Crystal & Space group & System & Theory & Result \\
\hline
GaP & F$\bar{4}$3m & lattice P atom given an initial recoil energy, T = 0 K, 144 atoms, CN = 4 (Ga), initial velocity along [0.32 -0.48 1], 26° off the PKA→bonded neighbor vector, impact parameter b = 1.0 Å to Ga 2.1 Å ahead & r²SCAN molecular dynamics & greatest kinetic energy of any other atom (after a recoil of 29.7 eV) 8.6 eV; greatest kinetic energy of any other atom (after a recoil of 35.7 eV) 9.8 eV; greatest kinetic energy of any other atom (after a recoil of 42.8 eV) 11.1 eV \\
WSe$_{2}$ & - & lattice Se atom given an initial recoil energy, 2H phase, CN = 3 (W), 150-atom supercell, T = 0 K, r2SCAN+rVV10 lattice parameters, v₀ ∥ [0.8 -1 0.2 -0.14], 60° from a bond axis, miss distance 1.5 Å to the Se atom 3.0 Å ahead & r²SCAN molecular dynamics & greatest kinetic energy of any other atom (after a recoil of 6.91 eV) 1.3 eV; greatest kinetic energy of any other atom (after a recoil of 9.95 eV) 1.3 eV; greatest kinetic energy of any other atom (after a recoil of 11.9 eV) 1.5 eV; greatest kinetic energy of any other atom (after a recoil of 14.3 eV) 1.4 eV; greatest kinetic energy of any other atom (after a recoil of 17.2 eV) 1.8 eV \\